Computed values

gas-phase proton-transfer reaction Nb(CH₃)₃Cl₂ + HCOOH → Nb(HCOO)(CH₃)₃Cl + HCl
functional: CCSD(T)//ωB97X-D3(BJ)
remark: the same calculation in ωB97M-V missed its lab check on transition metals' reaction enthalpies
reaction enthalpy at 298 K: 6.4 kJ/mol

gas-phase abstraction (η6-ethylbenzene)(η4-1,3-butadiene)ruthenium + NH₂ → Ru(cyclo[C(CHCH₃)CHCHCHCHCH])(CH₂CHCHCH₂) + NH₃, PhEt: ethylbenzene
functional: PW6B95-D3(BJ)//ωB97X-D3(BJ)
remark: the same calculation in ωB97M-V missed its lab check on transition metals' reaction enthalpies
reaction enthalpy at 298 K: -80.5 kJ/mol

gas-phase reaction IrCl3 → IrCl2 + Cl
functional: RPBE//PBE0-D3(BJ)
remark: not checked against measurements; spin-orbit coupling is treated only roughly
reaction enthalpy at 298 K: 252.0 kJ/mol

gas-phase reaction Mo(N(CH3)2)4 + cyclo[NHSiH2NHSiH2] → Mo(cyclo[NSiH2NHSiH2])(N(CH3)2)3 + HN(CH3)2, second reactant: a molecular model of a silazane ring of two Si; surface modeled: silicon nitride
functional: PW6B95-D3(BJ)//ωB97X-D3(BJ)
remark: not checked against measurements; a structure keeps a stray imaginary mode
reaction enthalpy at 298 K: -4.7 kJ/mol

gas-phase ligand exchange Ir(cod)Cp + AlH3 → IrH(cod) + AlH2Cp, cod: 1,5-cyclooctadiene
functional: r2SCAN-D4//ωB97X-D3(BJ)
remark: not checked against measurements
reaction enthalpy at 298 K: 128.1 kJ/mol